First-principles data

When Sn<sub>4</sub>PbSeTe<sub>4</sub> in I4/mmm, No. 139 is calculated with DFT (r2SCAN), the average volume per atom is 32 Å³ per atom. We ran hybrid DFT (HSE06) on a Ti atom occupying a vanadium lattice site (Ti<sub>V</sub>) in Ru<sub>3</sub>V<sub>2</sub> in I4/mmm, No. 139 (1 out of 10) and found that its density of states within about 0.4 eV of the Fermi energy is 0.446 states/eV per atom. We ran hybrid DFT (HSE06) on an Au atom occupying a Mg lattice site (Au<sub>Mg</sub>) (8-fold site) in ordered Mg<sub>0.625</sub>Zn<sub>0.375</sub> in P6<sub>3</sub>/mcm, No. 193 (1 out of 20) and found that its density of states within about 0.4 eV of the Fermi energy is 0.281 states/eV per atom. We ran DFT (PBEsol) on ordered Mo<sub>0.5</sub>W<sub>0.5</sub>O<sub>3</sub> in P1, No. 1 and found that its average volume per atom is 14 Å³ per atom.